Calculations on an O atom (bonded to 1 Ti at 1.92 Å, 1 Mo at 2.01 Å and 1 Hf at 2.05 Å; bonded to the added Ti; 1.9 Å into the monoclinic HfO2(010) from the electrode's outer plane) at Ti on Hf's site (3.2 Å into the monoclinic HfO2(010) from the electrode's outer plane) in a stack of monoclinic HfO2(010) film with Mo(110) top and bottom electrodes and 5.6 × 10¹⁴ cm⁻² of extra oxygen with r²SCAN ΔSCF (remark: atoms' shifts narrowly missed their lab check; one small model of the interface; the shift's zero is unsure by a few tenths of an eV) yield an O 1s core-level binding-energy shift ΔEB from the mean peak position 3 to 5.5 Å from the metal in monoclinic HfO2(010) with the defect absent of -1.02 eV.

With r2SCAN, we obtain for hexagonal ZnO (zinc oxide) (P6_3mc, no. 186) (wurtzite-type, compressed along [0001] with transverse and shear stresses relaxed to zero) a change in volume when compressed to 10% strain of -3.3 % and a change in volume when compressed to 12% strain of -3.9 %.